compound & symmetry & functional & result \\
\hline
MnRuP & Amm2, No. 38 & r²SCAN & shortest Mn–P distance 2.20 angstrom; shortest Ru–P distance 2.37 angstrom \\
Sr2Ir3Ge5 & Ibam & r²SCAN & average Sr Bader charge 1.38 e; average Ir Bader charge -1.05 e; average Ge Bader charge 0.08 e \\
SrCuZnAl & R3m, No. 160 & r²SCAN & C$_{11}$ 143 GPa; C$_{12}$ 37.3 GPa; C$_{13}$ 15.8 GPa; C$_{33}$ 86.5 GPa; C$_{44}$ 14.5 GPa; C$_{14}$ 1.8 GPa \\
BaSr4Pt & C2/c & r²SCAN & C$_{46}$ 0.7 GPa \\
BaPd$_{4}$Ag$_{8}$ & I4/mmm, No. 139 & r²SCAN & worst-axis ρ$_{0λ}$ 17.3 ×10⁻¹⁶ Ω m² \\
TiNbC$_{2}$ & R$\bar{3}$m, No. 166 & r²SCAN & C$_{11}$ 567 GPa; C$_{12}$ 140 GPa; C$_{13}$ 158 GPa; C$_{33}$ 538 GPa; C$_{44}$ 220 GPa; C$_{14}$ 20.5 GPa \\
La5PdSe4 & I4/mmm & r²SCAN+rVV10 & optical dielectric constant (real part, 633 nm) 0.87; ε″(633 nm) 4.4 \\
CaYCuTe$_{3}$ & Cmcm, No. 63 & r²SCAN+rVV10 & volume per atom 28 Å^3/atom \\
LaAu$_{2}$Ge$_{3}$ & I4/mmm, No. 139 & r²SCAN & bare Drude plasma energy 3.95 eV; smallest principal value of unscreened ħω_p 2.19 eV; lowest plasmon energy 13.40 eV; solar energy absorption of an opaque layer 41 %; fraction of daylight transmitted by a 10-nm-thick film 19 %; hyperbolic bandwidth 0.00 eV \\
KHfSe$_{2}$F & P2$_{1}$/m, No. 11 & r²SCAN+rVV10 shifted to the HSE06 gap & calculated absorption onset relative to the band gap 0.38 eV; threshold energy for direct absorption of 10 per micrometer 2.53 eV; optical absorption coefficient for vertical transitions at a wavelength of 589 nm 0.00 per μm; ideal PCE at 0.5 μm absorber thickness (direct transitions only) 11.3 % \\
ScTaN$_{2}$ & R3m, No. 160 & r²SCAN & Sc-site V$_{zz}$ -1.45 ×10²¹ V/m²; Sc-site field-gradient asymmetry parameter 0.00; magnitude of e²qQ/h at the Sc site 7.73 MHz; highest nuclear quadrupole resonance frequency of scandium 1.66 MHz; Ta-site V$_{zz}$ -1.41 ×10²¹ V/m²; Ta-site field-gradient asymmetry parameter 0.00 \\
Ba$_{4}$Pt$_{3}$Au & Pmm2, No. 25 & r²SCAN & R(450 nm) 43 %; R(550 nm) 43 %; R(633 nm) 42 %; R(650 nm) 41 % \\
C26H32CaN2O14P2 & P-1 & r²SCAN+rVV10 & shortest O–H distance 0.97 angstrom; shortest C–H distance 1.08 angstrom; shortest C–O distance 1.23 angstrom; shortest C–N distance 1.34 angstrom; distance between nearest carbon atoms 1.38 angstrom; shortest P–O distance 1.51 angstrom \\
Y3IrSn & Cmcm & r²SCAN & shortest Y–Ir distance 2.73 angstrom; shortest Y–Sn distance 3.17 angstrom \\
NbRhIrGa & I$\bar{4}$m2, No. 119 & r²SCAN & optical dielectric constant (real part, 633 nm) 15; ε″(633 nm) 24 \\
NpCo2B6 & Immm & r²SCAN & volume per atom 9 Å^3/atom \\
HoCo3Ga2 & P6/mmm & r²SCAN & distance between nearest cobalt atoms 2.39 angstrom; shortest Co–Ga distance 2.45 angstrom; shortest Ho–Co distance 2.80 angstrom \\
Sr$_{9}$In$_{3}$N$_{2}$ & P$\bar{3}$m1, No. 164 & r²SCAN & Sr 4d partial density of states at the Fermi level per eV per Sr atom 0.086; In 5s partial density of states at the Fermi level per eV per In atom 0.003; In 5p partial density of states at the Fermi level per eV per In atom 0.26; N 2p partial density of states at the Fermi level per eV per N atom 0.012 \\
MoCoSi & Pnma, No. 62 & r²SCAN & ΔE$_{f}$ -0.4 eV/atom \\
YHf$_{4}$Ir$_{5}$ & P4/mmm, No. 123 & r²SCAN & wavelength at the reflectance minimum 460 nm; dip reflectance 35 % \\
YCuC & C2/m, No. 12 & r²SCAN & Y-site V$_{zz}$ -4.97 ×10²¹ V/m²; Y-site field-gradient asymmetry parameter 0.49; Cu-site V$_{zz}$ 1.55 ×10²¹ V/m²; Cu-site field-gradient asymmetry parameter 0.55; magnitude of e²qQ/h at the Cu site 8.26 MHz; highest nuclear quadrupole resonance frequency of copper 4.34 MHz \\
KLiTiF$_{6}$ & P312, No. 149 & r²SCAN shifted to the HSE06 gap & threshold energy for direct absorption of 1 per micrometer 7.35 eV; calculated absorption onset relative to the band gap 0.03 eV; threshold energy for direct absorption of 10 per micrometer 7.44 eV; optical absorption coefficient for vertical transitions at a wavelength of 589 nm 0.00 per μm; ideal PCE at 0.5 μm absorber thickness (direct transitions only) 0.0 % \\
La3Pd2Zn4 & C2/m & r²SCAN & C$_{11}$ 78.1 GPa; C$_{12}$ 66.3 GPa; C$_{13}$ 53.7 GPa; C$_{22}$ 108 GPa; C$_{23}$ 64.2 GPa; C$_{33}$ 86.1 GPa \\
MnCo4Sn6 & Cm & r²SCAN & occupation n_3d per Mn atom 5.4; barycentre of the filled part of the Mn 3d band referenced to the Fermi energy -3.79 eV; occupation n_3d per Co atom 8.1; barycentre of the filled part of the Co 3d band referenced to the Fermi energy -1.89 eV; occupation n_5s per Sn atom 1.5; barycentre of the filled part of the Sn 5s band referenced to the Fermi energy -7.88 eV \\